[r²SCAN] LaPdSi3 [No. 107]: magnitude of e²qQ/h at the Pd site = 15.7 MHz, frequency of the uppermost Pd NQR line = 4.71 MHz
[r²SCAN] ScAuGe [P63mc]: magnitude of e²qQ/h at the Ge site = 27.7 MHz, frequency of the uppermost Ge NQR line = 4.61 MHz
[r²SCAN] MnCo3Sb12 [No. 148]: magnitude of e²qQ/h at the Co site = 16.6 MHz, frequency of the uppermost Co NQR line = 3.38 MHz
[r2SCAN+rVV10] C17H13NO [P-1]: magnitude of e²qQ/h at the N site = 4.64 MHz, frequency of the uppermost N NQR line = 3.70 MHz
[r2SCAN+rVV10] ZnAlSb2 [No. 122]: magnitude of e²qQ/h at the Al site = 0.684 MHz, frequency of the uppermost Al NQR line = 0.205 MHz, EFG tensor eigenvalue V_zz for Sb = 2.22 ×10²¹ V/m², (V_xx − V_yy)/V_zz at the Sb site = 0.56, magnitude of e²qQ/h at the Sb site = 29.2 MHz, frequency of the uppermost Sb NQR line = 8.30 MHz
[r²SCAN] LaCrFe11 [Imm2]: magnitude of e²qQ/h at the Cr site = 10.3 MHz, frequency of the uppermost Cr NQR line = 5.65 MHz
[r²SCAN] CeNbGe3 [No. 194]: magnitude of e²qQ/h at the Ge site = 19.2 MHz, frequency of the uppermost Ge NQR line = 3.18 MHz
[r2SCAN+U] BaNi(CO3)2 [No. 148]: magnitude of e²qQ/h at the Ni site = 1.66 MHz, frequency of the uppermost Ni NQR line = 0.834 MHz, EFG tensor eigenvalue V_zz for C = 2.98 ×10²¹ V/m², (V_xx − V_yy)/V_zz at the C site = 0.00, EFG tensor eigenvalue V_zz for O = -12.8 ×10²¹ V/m², (V_xx − V_yy)/V_zz at the O site = 0.96
[r²SCAN] Fe2NiCuN [No. 123]: magnitude of e²qQ/h at the N site = 0.530 MHz, frequency of the uppermost N NQR line = 0.485 MHz
[r²SCAN] BaMgAg4In2 [No. 166]: magnitude of e²qQ/h at the Mg site = 1.49 MHz, frequency of the uppermost Mg NQR line = 0.448 MHz, EFG tensor eigenvalue V_zz for In = 1.43 ×10²¹ V/m², (V_xx − V_yy)/V_zz at the In site = 0.00, magnitude of e²qQ/h at the In site = 26.7 MHz, frequency of the uppermost In NQR line = 4.45 MHz
[r²SCAN] Mn2InCr3Se8 [No. 166]: magnitude of e²qQ/h at the In site = 41.7 MHz, frequency of the uppermost In NQR line = 6.95 MHz, EFG tensor eigenvalue V_zz for Cr = 1.16 ×10²¹ V/m², (V_xx − V_yy)/V_zz at the Cr site = 0.34, magnitude of e²qQ/h at the Cr site = 4.19 MHz, frequency of the uppermost Cr NQR line = 2.14 MHz
[r²SCAN] BaMg2RhGa [No. 123]: magnitude of e²qQ/h at the Mg site = 18.8 MHz, frequency of the uppermost Mg NQR line = 5.55 MHz, EFG tensor eigenvalue V_zz for Rh = -2.55 ×10²¹ V/m², (V_xx − V_yy)/V_zz at the Rh site = 0.00, EFG tensor eigenvalue V_zz for Ga = -17.7 ×10²¹ V/m², (V_xx − V_yy)/V_zz at the Ga site = 0.00